ClMoNbO5 [Pm, no. 6] / HSE06 / calculated smallest direct gap: 3.46 eV
LaNaSe4Si [P2_12_12_1, no. 19] / HSE06 / calculated smallest direct gap: 3.18 eV